Calculated properties

HSE06 predicts that missing oxygen atom in amorphous In-Al-Zn oxide with In, Al and Zn in the atomic ratio 3:1:2 (EF = EC, 24 sampled sites capable of trapping electrons) (remark: a learned potential made the glass; not checked against measurements) has a share of sites whose stable charge is +2 of 71 % and a share of sites whose stable charge is 0 of 29 %. HSE06 (relaxed in HSE06) gives missing oxygen atom in amorphous In-Sn-Zn oxide with In, Sn and Zn in the atomic ratio 3:1:2 (EF = EC, 20 sampled sites capable of trapping electrons) (remark: a learned potential made the glass; not checked against measurements) a share of sites whose stable charge is +2 of 100 %. HISS predicts that missing oxygen atom in amorphous In-Ga-Zn oxide with In, Ga and Zn in the atomic ratio 5:1:3 (EF = EC, 21 sampled sites capable of trapping electrons) (remark: a learned potential made the glass; not checked against measurements) has a share of sites whose stable charge is +2 of 52 % and a share of sites whose stable charge is 0 of 48 %.